DFT results

| crystal | symmetry | case | method | cell volume per atom [Å³/atom] |
|---|---|---|---|---|
| tetragonal NiPd4 | I4/mmm | -1% uniaxial strain along [110] | MEAM (force field) | 14.1 |